bare NiSi(010), in the setting Pnma, whose b is the shortest axis, surface Ni atom (bonded to 4 Si, and to N of the adsorbate; 0.7 Å above the adsorbate-free surface's top heavy atom) beside intact adsorbed Ta(NtBu)(NEt2)3, coverage 0.44 per nm²; r2SCAN on r2SCAN+rVV10 geometries (remark: the thin slab distorts; the surface is metastable, as it has a lower form); Bader charge of Ni (ground state): -0.35 e; Bader charge of Ni (with the core hole, counting its charge): -0.01 e